According to r²SCAN, Ni2GeSi (No. 26) has a plasma energy ħω_p of 5.3 eV, an rms Fermi velocity of 0.72 ×10⁶ m/s, a total DOS at the Fermi level (both spins) of 0.26 per eV per atom, an electron–phonon mass-enhancement parameter λ of 0.22, a transport EPC parameter of 0.26 and an energy below which phonons contribute 50% of the transport coupling constant λtr of 20 meV. According to r²SCAN, Nb4GaC2 (No. 166) has a plasma frequency along the a axis of 4.4 eV and a c-axis plasma frequency of 4.5 eV. At the r²SCAN level, Sr5Al9 (R-3m) shows a plasma energy ħω_p of 3.2 eV, an rms Fermi velocity of 0.50 ×10⁶ m/s, a total DOS at the Fermi level (both spins) of 0.38 per eV per atom, an electron–phonon mass-enhancement parameter λ of 0.34, a transport EPC parameter of 0.36 and an energy below which phonons contribute 50% of the transport coupling constant λtr of 22 meV. At the PBEsol with spin–orbit coupling level, L12 TiPt3 shows a plasma energy ħω_p of 2.2 eV, an rms Fermi velocity of 0.34 ×10⁶ m/s, an ω_log of 16 meV, a ħω̄_2 of 18 meV, a product λ⟨ω²⟩ of electron-phonon coupling strength and mean-square phonon energy of 29 meV² and a phonon energy at 50% of the integrated e-ph coupling strength λ of 18 meV.